Compound & Space group & System & Theory & Remark & Formation energy [eV] \\
\hline
GePdPt$_5$Si$_5$ & P4mm & neutral vacant Pt site (site 5 of 5), 48-atom supercell, referenced to the pure elements & PBE & doubtful: it includes the strain energy of another functional's geometry & 1.96 \\
Ge$_2$PdPt$_3$Si$_2$ & Pm & neutral vacant Ge site (next to 1 Pd, 5 Pt and 2 Si), 32-atom supercell, referenced to the pure elements & PBE & doubtful: it includes the strain energy of another functional's geometry & 0.53 \\
Sn3Ge3N8 & R-3m & neutral Li interstitial, 28-atom cell, from the pure elements & MACE-MPA-0 (machine-learned potential) & - & 0.63 \\
Al$_2$C$_2$TiV$_3$ & P3m1 & neutral Al on the vanadium site (site 1 of 3), 32-atom supercell, referenced to the pure elements & SevenNet-l3i5 (machine-learned potential) & - & 1.32 \\
Br$_2$CsGeI & Pm & neutral Br on the I site, 30-atom supercell, referenced to the pure elements & r2SCAN & doubtful: it includes the strain energy of another functional's geometry & -0.54 \\
GaInO$_4$Zn & Imma & neutral native O interstitial, 28-atom supercell, referenced to the pure elements & SevenNet-l3i5 (machine-learned potential) & - & 1.68 \\
Bi$_2$PbTe$_4$ & R3m & neutral Cu at an interstitial site, 28-atom supercell, referenced to the pure elements & PET-OMat-S (machine-learned potential) & doubtful: it includes the strain energy of another functional's geometry & 0.45 \\
In$_3$La & Pm$\bar{3}$m & neutral vacant In site, lanthanum-rich, 32 atoms/cell & r2SCAN & - & 0.67 \\
Ga4AsSb3 & R3m & neutral As vacancy, 32-atom cell, from the pure elements & PET-OMat-S (machine-learned potential) & - & 2.50 \\
SSeW & P$\bar{3}$m1 & neutral vacant S site, 24-atom supercell, referenced to the pure elements & PBEsol & doubtful: it includes the strain energy of another functional's geometry & 3.47 \\
PtSSe$_3$Sn & P3m1 & neutral Sn on the Pt site, 24-atom supercell, referenced to the pure elements & vdW-DF-cx & doubtful: it includes the strain energy of another functional's geometry & -0.27 \\
SeSnTeZn & R3m & neutral vacant Zn site, 28-atom supercell, referenced to the pure elements & PBE+D3(BJ) & - & 0.72 \\
WMoS3Se & P3m1 & neutral Mo vacancy, 24-atom cell, from the pure elements & SevenNet-0+D3(BJ) (machine-learned potential) & - & 5.72 \\
TaMoN2 & P3m1 & neutral N vacancy (site 3 of 4), 32-atom cell, from the pure elements & PBEsol & - & 1.99 \\
CdInSc$_6$ & P$\bar{6}$m2 & neutral C at an interstitial site, 24-atom supercell, referenced to the pure elements & r2SCAN & doubtful: it includes the strain energy of another functional's geometry & -2.37 \\
Al$_3$N$_2$P & Imm2 & neutral vacant P site, 30-atom supercell, referenced to the pure elements & PBE & - & 2.11 \\